{"formula": "interstitial O near the interface of amorphous SiO2 on amorphous InGaZnO4 (model 2)", "case": "0.4 Å into the amorphous SiO2 from interface 2, bonded to 2 O at charge +2, bonded to 1 Si + 2 Zn at charge -2", "xc": "TASK", "remark": "one site in one model; shallow levels aren't counted; includes a wider rearrangement of the stack; the defect moves or rebonds away from this site", "stable charge with the Fermi level at the VBM of amorphous InGaZnO4 [e]": 1, "stable charge with the Fermi level at the CBM of amorphous InGaZnO4 [e]": -2}